First-principles data

1. α-cristobalite SiO2(101) with 4.9 single silanols per nm², band of the O-H stretch of OH bonded to Si (one mode per cell) at the reacting site after the step Al-O-H* + HfCl4 → Al-O-HfCl3* + HCl (earlier: AlMe3 monomer binds at O-H and loses Me as CH4, then H2O replaces the grafted group's Me with OH, releasing CH4 (twice)), 1.6 nm² cell: GGA-PBEsol (remark: such values missed their lab check in r2SCAN+rVV10; the product may have lower forms) harmonic vibrational frequency 3658 cm^-1
2. otherwise adsorbate-free Si(001)(2×1), band of the twist of SiH2 bonded to two Ge (one mode per cell) at the reacting site before the step SiH2* → SiH* + H* (bridging neighbouring atoms of two dimers in one row (Ge and Ge)), 2.4 nm² supercell: rev-vdW-DF2 harmonic vibrational frequency 545 cm^-1
3. β-Si₃N₄(0001) covered with NH₂ (6.0 nm⁻²) and NH (6.0 nm⁻²), gain peak (mostly the bend of NH bonded to two Si; the higher in wavenumber of 2 such) in the infrared difference spectrum (after less before, reacting groups only, field normal to the surface, 20 cm-1 line width) of the step N-H* + B2H6 → N-B2H5* + H2, 1.5 nm² supercell: r2SCAN+rVV10 (remark: such values missed their lab check in r2SCAN+rVV10; the product may have lower forms) harmonic vibrational frequency 1239 cm^-1
4. pristine Mo(110), band of the O-H stretch of OH bonded to three Mo (one mode per cell) at the reacting site after the step H2O → OH* + H* (H2O dissociates at a bond to H), 1.1 nm² supercell: rev-vdW-DF2 (remark: such values missed their lab check in r2SCAN+rVV10; the product may have lower forms) harmonic vibrational frequency 3600 cm^-1
5. indium phosphide, vacancy-N pair (V(P)–N(P)), charge +1, C1 symmetry, local vibrational mode: the 3rd highest of 3: RPBE at r2SCAN's lattice (remark: the structure may be metastable in r2SCAN) harmonic mode frequency ω (64-site supercell, Brillouin zone sampled at one point) 390 cm^-1
6. Ge(100)-(2×1), with one H on each dimer atom, band of the antisymmetric C-H stretch of CH3 bonded to C (2 modes per cell) at the reacting site after the step Ge-H* + Hf(NEtMe)4 → Ge-NEtMe* + HfH(NEtMe)3, 1.3 nm² cell: r2SCAN+rVV10 (remark: the product may have lower forms) intensity-weighted mean harmonic frequency 3100 cm^-1, Morse estimate of the anharmonic vibrational wave number 2971 cm^-1, vibrational wavenumber in the harmonic approximation with hydrogen exchanged for deuterium 2296 cm^-1
7. zinc-blende silicon carbide, H-H pair (Hᵢ–Hᵢ), 3C polytype, charge 0, Cs symmetry, local vibrational mode: the highest of 5, mainly a stretch of C-H: RPBE at r2SCAN's lattice (remark: rough, as the stretch pulls hard on its neighbours) harmonic frequency 3167 cm^-1
8. (-111) facet of monoclinic HfO₂ hydroxylated to 2.3 terminal and 2.3 bridging OH sites per nm², band of the scissor of CH2 bonded to C and Ga (2 modes per cell) at the reacting site after the step O-H* + GaEt3 → O-GaEt2* + C2H6, 1.3 nm² supercell: GGA-PBEsol (remark: such values missed their lab check in r2SCAN+rVV10; the product may have lower forms) intensity-weighted mean harmonic frequency 1374 cm^-1
9. α-alumina, Si-Si pair (Si(Al)–Si(Al)), charge -2, C3 symmetry, local vibrational mode: the highest of 2, 2-fold degenerate: PBEsol at r2SCAN's lattice (remark: its lab check passed, but had no case like this) harmonic frequency 954 cm^-1
10. amorphous InGaZnO4 with 6.9 OH per nm², band of the O-H stretch of weakly hydrogen-bonded OH bonded to Ga (one mode per cell) at the reacting site after the step O-ZrCl3* + H2O → O-ZrCl2(OH)* + HCl (earlier: ZrCl4 binds at O-H and loses Cl as HCl), 1.2 nm² cell: r2SCAN+rVV10 (remark: such values missed their lab check in r2SCAN+rVV10; one small patch, and a learned potential made the glass; other bonds also changed, which the equation doesn't show; the product may have lower forms) harmonic vibrational frequency 3721 cm^-1, vibrational wavenumber in the harmonic approximation with hydrogen exchanged for deuterium 2709 cm^-1
11. aluminum nitride, C-C pair (C(N)–C(N)), charge +3, Cs symmetry, local vibrational mode: the only one, mainly a stretch of C-C: r²SCAN harmonic frequency 1425 cm^-1, harmonic vibrational frequency with carbon-13 substituted for both of the defect's carbon-12 atoms 1369 cm^-1
12. pristine Ru(0001), band of the bend of CH bonded to two C and Co (mixed with the C-C stretch of CH bonded to two C and Co; the 3rd highest in wavenumber of 6 such; 2 modes per cell) at the reacting site after the step CoCp(CO)2 → Co(C5H5)(CO)* + CO*, 1.0 nm² supercell: r2SCAN+rVV10 (remark: such values missed their lab check in r2SCAN+rVV10; the product may have lower forms) intensity-weighted mean harmonic frequency 1067 cm^-1
13. gallium nitride, F-Be pair (Fᵢ–Be(Ga)), charge -1, Cs symmetry, local vibrational mode: the 3rd highest of 7, mostly of atoms other than the defect's F and Be: PBEsol at r2SCAN's lattice (remark: may lie within the host's longitudinal optical band) harmonic frequency 727 cm^-1